Simulation summary

TlFeF6 (R-3), neutral lithium interstitial defect, supercell of 32 atoms
functional: LDA
net spin magnetization integrated over the cell: 19 μ_B
maximum spin magnetic moment on a single atom: 3.974 μ_B

Ni2AuCu8 (C2/m), (001) surface plane, 11.0 Å thick
functional: vdW-DF3-opt1
remark: doubtful: it includes the strain energy of another functional's geometry
γ_surf: 2.4 J m-2

Rh12TiAl3 (Fmm2)
functional: PET-MAD-S 1.6 (machine-learned potential)
S-wave velocity of the polycrystalline material: 2.710 km s⁻¹
Debye characteristic temperature from elastic data: 378.2 K

PdNi3GeSi (P3m1)
functional: HSEsol
electronic density of states near the Fermi level (within about 0.2 eV): 0.364 states/eV per atom

SnPtS4 (C2/m)
functional: rev-vdW-DF2
50th-percentile optical transition energy: 3.505 eV

CaLa2AgAu5 (Amm2)
functional: r²SCAN
atomic volume: 24 Å^3/atom

magnesium orthogermanate (Mg2GeO4) (Imma), gallium-on-germanium substitution, 1-in-4 replacement
functional: r2SCAN+SOC
remark: doubtful
net spin magnetization integrated over the cell: 0.353 μ_B
maximum spin magnetic moment on a single atom: 0.153 μ_B
maximum magnitude of the site-projected orbital moment: 0.000 μ_B

scandium(III) telluride (Sc2Te3) (R-3), (11-20) surface plane, 10.6 Å thick
functional: HSE06
ionization energy: 6.0 eV

AgHgSBr (Pmma), gold-on-mercury substitution (site 1 of 2), doped with 12.5% gold
functional: PBEsol
computed widest band gap in the vicinity of the Fermi level: 1.045 eV
computed energy separation between the highest filled and lowest empty states: 0.000 eV

1T-vanadium disulfide (P-3m1), tantalum-on-vanadium substitution, 1-in-9 replacement
functional: LDA
electronic density of states near the Fermi level (within about 0.4 eV): 0.680 states/eV per atom
spin polarization around the Fermi energy: 10.05 %
net spin magnetization integrated over the cell: 4.629 μ_B
maximum spin magnetic moment on a single atom: 0.610 μ_B

Cd7Se2Te5 (R3m), gold-on-cadmium substitution (site 4 of 7), 1-in-21 replacement
functional: r²SCAN
a-axis length: 4.544 Å
c lattice constant: 77.74 Å
⟨dNN⟩ (dopant site, 4-fold coordination): 2.684 Å
ΔV/V (per-atom volumes): -0.739 %

M'-type gadolinium tantalate, (010) surface plane, 16.4 Å thick
functional: r²SCAN
net spin moment: 1.2 Bohr magnetons per atom

Ba3FeSb2O6 (P-3m1)
functional: HSE06
remark: not the ground state; doubtful: it includes the strain energy of another functional's geometry
heat of formation: -1.9 eV per atom

TiMo8 (C2/m), (100) surface plane, 18.0 Å thick
functional: PBEsol
γ_surf: 3.4 J m-2

RbScF2Cl2 (P4/mmm)
functional: r²SCAN
C44: 14.99 GPa
Poisson's ratio from the Hill-averaged bulk and shear moduli: 0.273
vL (polycrystal): 5.244 km s⁻¹
S-wave velocity of the polycrystalline material: 2.933 km s⁻¹
Debye characteristic temperature from elastic data: 340.2 K

Sr3Ti2AlO9 (P-3m1), hafnium-on-titanium substitution, 1-in-6 replacement
functional: r²SCAN
electronic density of states near the Fermi level (within about 0.4 eV): 0.380 states/eV per atom

BaLaS2F (P4/nmm), (100) surface plane, 4.2 Å thick
functional: r²SCAN
mean NN distance: 2.616 Å
z_max − z_min of the slab's atomic positions: 3.688 Å
shortest interatomic distance: 2.562 Å

Sc2MoSi2 (P4/mbm), lutetium-on-scandium substitution, 1-in-12 replacement
functional: r²SCAN
electronic density of states near the Fermi level (within about 0.4 eV): 0.571 states/eV per atom

Ga2SeS (Cm), sheet, 1 layer
functional: rVV10
cleavage energy: 0.3 J m-2

TiTaMo3 (Fmm2)
functional: EAM (force field)
K0: 209 GPa

RbEuS2 (R-3m), (11-20) surface plane, 4.1 Å thick
functional: HISS
computed E_gap: 2.3 eV

Fe3Al2Si3 (P-1), hafnium-on-iron substitution (12-fold site), 1-in-12 replacement
functional: MACE-MPA-0 (machine-learned potential)
substitutional energy: 2.6 eV

Ag2CrGaF8 (Cmmm), neutral vacant silver site, 24-site supercell, all Δμ = 0 relative to the elemental phases
functional: PBEsol
defect formation enthalpy ΔHf: 0.0 eV

TaPt2S3Se3 (P3m1), neutral S-on-Se antisite (site 2 of 3), 36-atom cell
functional: HSE06+D3(BJ)
electronic density of states near the Fermi level (within about 0.4 eV): 0.174 states/eV per atom